DFT results

formula & system & theory & defect formation energy E_f (E_F at midgap, most favorable chemical potentials) [eV] \\
\hline
perovskite calcium hafnium oxide & O-site vacancy & the study of a defect (r2SCAN, against HSE06's band edges) & -0.60 \\